Simulation summary

With r2SCAN, we obtain for ordered Si0.5Ge0.5 [P63mc] a bulk modulus B of 84 GPa.